First-principles data

crystal; system; method; remark; result
bond scission in CH₂CHC* yielding CHCHC* + H* on hexagonal MoSi₂(101̄1) terminated by Si atoms; -; rev-vdW-DF2; not checked against measurements; reaction energy (each species adsorbed separately) -0.31 eV
reaction cod* + O* → cyclo[CH2CH2CHCHCH2CHCHCH]* + OH* on Rh(111); cod: 1,5-cyclooctadiene; RPBE//rev-vdW-DF2; not checked against measurements; reaction energy (each species adsorbed separately) -0.16 eV
the reaction CHCHCHCCCHO* → CHCHCHCCCO* + H* on Ru(10-11); -; rev-vdW-DF2; not checked against measurements; reaction energy (each species adsorbed separately) 0.13 eV
Langmuir–Hinshelwood step MoCl₅* + BH₂* → MoCl₄* + BH₂Cl* on Mo(321); -; RPBE//rev-vdW-DF2; this method puts whole depositions too far uphill; reaction energy (each species adsorbed separately) 0.19 eV
amorphous HfO2 with 6.7 OH per nm²; reaction O-H* + SiMe(NMe2)3 → O-SiMe(NMe2)2* + HNMe2 (SiMe(NMe2)3 = tris(dimethylamino)(methyl)silane), 1.19 nm² cell; ωB97M-V//r2SCAN+rVV10; "not checked against measurements; one patch of a glass that a learned potential made"; "reaction energy (from the separated reactants to the adsorbed products) -1.65 eV; reaction energy (from the separated reactants to the separated products) -1.08 eV; reaction energy (from the separated reactants to the separated products, with the surface annealed) -1.24 eV; desorption energy of the gaseous product 0.57 eV"
mono-H-terminated Si(100)-(2×1) (one H bonded to each dimer atom); "etch step (*Ge)2(*GeH)SiH + F2(g) → (*Ge)2SiHF + *GeHF (F2 breaking the Si-Ge dimer bond; Ge in place of three of the site's Si neighbours), in-plane supercell area: 1.18 nm2"; ωB97M-V//r2SCAN+rVV10; not checked against measurements; "reaction energy (from the separated reactants to the product) -7.14 eV; reaction energy (from the separated reactants to the product, at the best site found) -7.30 eV"
GaN(0001) surface with spectator H adatoms away from the reaction site; "reaction NH2* + H* → NH* + H2(g) (elimination from an adsorbed fragment; the group's H leaves with the other site's H) at two neighbouring top atoms (Ga-NH2 and Ga-H), three-quarters of the surface atoms H-terminated, A = 1.05 nm² per cell"; RPBE//r2SCAN+rVV10; "not checked against measurements; the surface rearranged as it relaxed"; "reaction energy (to the separated products) 1.06 eV; reaction energy (to the adsorbed products, before desorption) 1.10 eV; desorption energy of the gaseous product -0.04 eV"
methylated a-SiO₂ slab modeling SiOCH, bearing 2.8 Si-CH₃ groups and 1.4 OH groups per nm²; reaction CF3C2H4SH → C3H4F3S* + H* (by S-H scission, opening one of the surface's Si-O bonds), 1.45 nm² periodic slab model; ωB97M-V//r2SCAN+rVV10; "not checked against measurements; one patch of a glass that a learned potential made; the slab may have a lower form"; reaction energy (from the separated reactants to the adsorbed products) 0.18 eV
surface reaction Ir(CH₂CHCH₂)₂* + O* ⟶ Ir(CH₂CHCH₂)(CH₂CHCH)* + OH* on the Ir(111) slab; -; RPBE//rev-vdW-DF2; this method puts whole depositions too far uphill; reaction energy (each species adsorbed separately) -0.05 eV
Sc(CH₃NC(CH₃)NCH₂)* → Sc* + CH₃NC(CH₃)NCH₂* on Al₃Sc(111) (mixed Al/Sc termination); -; rev-vdW-DF2; this method puts whole depositions too far uphill; reaction energy (each species adsorbed separately) 0.83 eV
CH₂CN(ads) → CHCN(ads) + H(ads) on the Co(0001) surface; -; RPBE//rev-vdW-DF2; not checked against measurements; reaction energy (each species adsorbed separately) 0.30 eV
NH₂/OH/NH-terminated amorphous Si₂N₂O (1.7, 3.4 and 3.4 groups/nm², respectively); reaction GeH4 → GeH3* + H* (with the H going to the surface's N or O, opening one of the surface's Si-N bonds), 1.18 nm² periodic slab model; optB88-vdW//r2SCAN+rVV10; "not checked against measurements; its edge-sharing tetrahedra may be unusually reactive; one patch of a glass that a learned potential made; the slab has a lower form"; reaction energy (from the separated reactants to the adsorbed products) -0.23 eV